transition-state theory on rev-vdW-DF2//r²SCAN+rVV10 (no better than guessing on published processes) predicts that the initial uptake of Mo(C6H6)2 after the inhibitor (dimethylamino)trimethylsilane (100 Pa; a full layer wherever it stays) on bare TiN(100) versus amorphous SiO2 with 4.1 OH per nm² (precursor at 10 Pa) (remark: this method missed its lab check on sticking probabilities; first steps on ideal surfaces, not a film's selectivity; one patch of a glass that a learned potential made; the limits are for a further step that takes 1 s or no time; the slab has a lower form; this approach missed its lab check on selectivity; uptake on SiO2 is rough) has a lower limit of log10(uptake rate on TiN(100) / uptake rate on SiO2) at 150 °C of 30.5, a lower limit of log10(uptake rate on TiN(100) / uptake rate on SiO2) at 250 °C of 24.8, an upper limit of lg(R_TiN(100)/R_SiO2) at T = 150 °C of 31.7 and an upper limit of lg(R_TiN(100)/R_SiO2) at T = 250 °C of 28.3.